According to r²SCAN+U, Ac2NiCoO6 (space group P21/c) has a total magnetic moment per atom of 0.50 μB per atom.
According to DFT-PBE, Sc2TiCrC4 (space group Immm) has a V/N of 10.8 A^3/atom.
At the DFT-r2SCAN level, Li$_2$Si$_2$O$_5$ (space group C222$_1$) shows a total magnetic moment per atom of 0.00 μB per atom.
According to DFT-r2SCAN, RbP3O8 (space group P-3) has a total magnetic moment per atom of 0.00 μB per atom.
At the DFT-r2SCAN level, BaAgSn (space group P63/mmc) shows a total magnetic moment per atom of 0.00 μB per atom.
According to DFT-r2SCAN, Ti$_3$BeCs$_2$O$_8$ (space group P$\bar{4}$m2) has a density ρ of 3.33 g/cc, an energy above the convex hull of competing phases of 43 meV atom⁻¹ and a cohesive energy (E$_{coh}$) of 5.97 eV atom⁻¹.
According to r²SCANh, VFe$_2$O$_5$ (space group C2/c) has a band gap calculated with the r2SCANh hybrid functional of 0.75 eV.
At the r²SCAN fit to orders level, Sr3V2H2O5 (space group Immm) shows a magnon bandwidth from energy mapping of 165 meV, a Weiss constant from a fit to ordered spin states of -513 K and a spin-wave velocity v$_{sw}$ from exchange constants fitted to different magnetic orders of 73.7 km/s.